Ga2InP2Sb (space group Cm, monoclinic)
functional: PBEsol
remark: without LO-TO splitting
highest optical phonon frequency at Γ: 358 cm-1

Rh3BaGe2 (space group P6/mmm, hexagonal)
functional: HSE06
remark: doubtful: differences from other cells or methods may come from unequal k-meshes, smearings or other settings
DOS within ~0.2 eV of EF: 0.267 states/eV per atom

Al8Pt3Ni (space group Pm-3m, cubic)
functional: optB88-vdW
volume: 17.3 A^3/atom

Al2Se2Te (space group Immm, orthorhombic)
functional: vdW-DF3-opt2
formation energy from the elements: -0.56 eV atom⁻¹

Zr2Li3NaSe6 (space group C2, monoclinic)
functional: r²SCAN
D_calc: 4.475 g cm⁻³
mean nearest-neighbour distance: 2.710 Å
unit-cell edge length a: 6.800 Å
lattice parameter b: 11.68 Å
unit-cell parameter c: 6.909 Å
lattice angle β of the conventional cell: 108.8 degrees

NbSeS4 (space group C2/c, monoclinic)
functional: rVV10
remark: doubtful: the cell and its end members may not have kept one structure
enthalpy of mixing ΔH_mix from the C2 end members SeS2 and NbS2: 101.7 meV atom⁻¹

AlSc3N4 (space group Pm-3m, cubic), at 5 GPa
functional: WC
volume: 10.4 A^3/atom

InLa2MgN (space group P4/mmm, tetragonal)
functional: PBEsol
unit-cell edge length a: 5.086 Å
unit-cell parameter c: 4.484 Å
D_calc: 6.170 g cm⁻³
mean nearest-neighbour distance: 2.592 Å

NiIrScY (space group F-43m, cubic)
functional: r²SCAN
DOS within ~0.2 eV of EF: 0.522 states/eV per atom
Fermi velocity averaged over the Fermi surface: 6.032 10⁵ m/s
Drude ħω_p (rms average over x, y and z): 5.481 eV
mean ρ0 × λ over crystal directions: 10.41 10⁻¹⁶ Ω m²

IrCoSc8 (space group P-1, triclinic)
functional: r²SCAN
D_calc: 4.760 g cm⁻³
mean nearest-neighbour distance: 2.722 Å
unit-cell edge length a: 5.935 Å
lattice parameter b: 5.939 Å
unit-cell parameter c: 6.540 Å
mean nearest-neighbour (NN) distance of cobalt for a coordination number of 8: 2.721 Å

Bi2S2BrI (space group Pmm2, orthorhombic)
functional: HSE06+D3
lowest zone-centre optic mode frequency (negative when imaginary): -35.99 cm-1

Mn6AlGa2Si3 (space group Immm)
functional: PBEsol+DMFT
long-time d-shell moment in the paramagnet (maximum over sites): 1.927 μB
maximum equal-time d-shell moment: 2.556 μB

Fe2Si (space group P-3m1), +0.5% biaxial strain in the (0001) plane
functional: PBEsol+SOC
magnetization M: 0.67 μ_B/atom

YPd2Al (space group P63/mmc), at 3 GPa
functional: HSE06
DOS within ~0.2 eV of EF: 0.454 states/eV per atom

PbHgS2 (space group P-4m2, tetragonal), at 1 GPa
functional: N12
remark: without LO-TO splitting
highest optical phonon frequency at Γ: 261 cm-1

Ca2SiSe4 (space group Ama2, orthorhombic)
functional: LDA
calculated energy gap: 2.23 eV

Y3Ru2In (space group P4/mmm), -1% biaxial strain in the (110) plane
functional: HSE06
DOS within ~0.2 eV of EF: 0.406 states/eV per atom
strain energy Es: 1.879 meV atom⁻¹
average in-plane normal stress (+ tensile, − compressive): -1.524 GPa

Al6P5As (space group Pmm2, orthorhombic)
functional: PBEsol
remark: without LO-TO splitting
highest optical phonon frequency at Γ: 454 cm-1

Cs2Li3At5 (space group C2/m), +1.2% biaxial strain in the (100) plane
functional: optB88-vdW
calculated energy gap: 2.95 eV

NiRuSc2 (space group P4/mmm, tetragonal)
functional: PET-OMat-S (machine-learned potential)
remark: without LO-TO splitting
highest optical phonon frequency at Γ: 300 cm-1

MgAgInTe3 (space group Cm)
functional: HSE03
calculated Eg^dir: 1.044 eV
arithmetic mean of the Voigt and Reuss shear moduli: 13.63 GPa
polycrystalline Young's modulus (Hill): 36.50 GPa
isotropic Poisson ratio (VRH): 0.339
polycrystalline longitudinal elastic wave velocity vl: 3.313 km/s
isotropic aggregate VS: 1.636 km/s

BaSrIrNiO6 (space group F-43m)
functional: PBEsol
remark: doubtful: the cell and its end members may not have kept one structure
enthalpy of mixing ΔH_mix from the Fm-3m end members Ba2IrNiO6 and Sr2IrNiO6: 5.017 meV atom⁻¹

CoZnSi (space group P21/m)
functional: r²SCAN
electrical resistivity at 300 K: 19.0 μΩ cm

AgCaSeI (space group R-3m, rhombohedral)
functional: r2SCAN+D3(BJ)
volume: 28.9 A^3/atom